1. Ge3Si6C in Cm, +1.5% uniaxial strain along [001]: HISS volume 19 Å³/atom
2. Al7GaN4As4 in No. 160: optB88-vdW density of states within about 0.4 eV of the Fermi level 0.098 states/eV per atom
3. BeCaSbH in No. 156: DFT (PBEsol) lowest optical phonon at the zone centre (negative if imaginary) 156.7 cm⁻¹
4. 2H-WS2, sheared by +3.38% between the [11-20] and [0001] axes: r2SCAN+D3(BJ) energy relative to the unstrained cell 1.053 meV/atom, shear stress 0.535 GPa